Within PBEsol, SiO2: α-quartz with 2 H added, in charge state +2, structure c4cf99 is found to have an energy from the start of -0.14 eV.
NaC₃ (P6₃/mmc, hexagonal) was studied in r2SCAN+rVV10, where its volume equals 15.3 Å³/atom.